DFT results

Crystal  System  Theory  Remark  Result
O_Pt defect 2.3 Å below the Pt(111) surface  O relaxes off the site  rev-vdW-DF2  this method missed its lab check on pure metals; metastable, as the impurity lies over 1 eV lower away from the site  O_Pt defect formation energy with chemical potentials from gas-phase H2O minus H2 for O and the elemental solid for Pt 3.37 eV; E_seg (vs. equivalent site 4.6 Å deep, negative when this site is preferred) -0.10 eV
Si–O bond-breaking reaction in aqueous OH⁻ etching of strained SiO2, modeled at SiF2-O in the ring cluster SiF2O(SiH2O)  3 further explicit waters, etchant at 1 mol/L, associative path  ωB97M-V/SMD//B3LYP-D4  this method missed its lab check; rough, as its top isn't a saddle  overall free-energy barrier ΔG‡ (25 °C, largest climb from the reactants or any earlier minimum) 36.1 kJ mol⁻¹; log10 of the Eyring rate constant per bond (s⁻¹) at 25 °C and 1 M etchant 6.5
low-cristobalite SiO2 (101) facet terminated by single silanols at 4.9/nm²  In atom (in CH4InO; bonded to O and C, and to 2 O of the surface) of the adsorbed product of the step O-InMe2* + H2O → O-InMe(OH)* + CH4 (earlier: InMe3 binds at O-H and loses Me as CH4), coverage 0.61 per nm²  PBEsol ΔSCF on r2SCAN+rVV10 geometries  its lab check passed, but had no case like this; its calibration, in a metal, may not carry over; the product may have lower forms  In 3d5/2 XPS binding energy referred to the vacuum level of the surface before adsorption and calibrated to a single measured peak 451.03 eV
P4mm PbTiO3(001) ferroelectric capacitor with RuO2-terminated SrRuO3(001) top and bottom electrodes in short circuit  17 cation planes thick, ending in PbO, cubic perovskite SrRuO3 strained to fit the film, abrupt single-domain model, with Sr in place of all the outermost cations at its top interface, polarized toward the top interface  PBEsol on r2SCAN+rVV10 geometries  the same calculation in HSE06 missed its lab check; carriers spilled into the film in r2SCAN+rVV10, so barriers and fields reflect a pinned band edge, not the interface  EC − EF at the interface that the polarisation points away from 0.89 eV; n-type SBH (polarization into the interface) -0.32 eV; p-type Schottky barrier with polarisation pointing away from the interface 0.71 eV; hole injection barrier at the electrode to which the polarization points 1.92 eV
gaseous HfF4(NMe3)⁺  doublet, in loosely held pieces, cation of: tetrafluoro(trimethylamine)hafnium  ωB97X-D3(BJ)  -  d_min(Hf–F) 1.889 Å; hafnium–nitrogen distance 4.289 Å
aqueous reaction in which a water molecule, assisted by HF, cleaves the Si-F bond of Si(OH)F2-F  3 further explicit waters, etchant at 1 mol/L, associative path  ωB97M-V/C-PCM//B3LYP-D4  this method missed its lab check  Gibbs energy of activation at 25 °C taken as the largest increase from the reactants or any preceding minimum on or off the reaction path 69.4 kJ mol⁻¹; log10 of the Eyring rate constant per bond (s⁻¹) at 25 °C and 1 M etchant 0.6
gaseous Ga(tBu)2⁺  singlet, cation of: bis(tert-butyl)gallium  ωB97X-D3(BJ)  -  E_ZPE 6.615 eV
CH2NH(a) → CHNH(a) + H(a) on the Al-terminated (110) face of Al3Ti  -  optB88-vdW//rev-vdW-DF2  the same calculation in rev-vdW-DF2 missed its lab check  reaction barrier measured from the adsorbed reactant 0.68 eV; energy of the activated complex relative to the reactant in the gas phase -0.96 eV